DFT results

amorphous InGaZnO4 generated with a cooling rate of 3 K/ps, O atom (bonded to 1 In, 1 Ga and 2 Zn; 2.92 Å from the defect) at interstitial H (charge -1; as a hydroxyl; nearest metals Ga at 2.4 Å, Ga at 2.4 Å, Zn at 2.5 Å, In at 3.1 Å and In at 3.2 Å) by DFT (r2SCAN) (remark: not checked against measurements; a learned potential made the glass; metals trap two of the electrons, and in HSE06 such forms are almost never as stable as charge +1; includes a lasting rearrangement of the glass; without the cell's charged background, about 0.2 eV higher per unit of positive charge; with the core hole its sign may differ) -> O 1s XPS binding energy shift (initial-state approximation) referenced to the mean of all O sites in the defect-free film 0.54 eV, initial-state ΔBE(O 1s) vs. the same atom without the defect 0.30 eV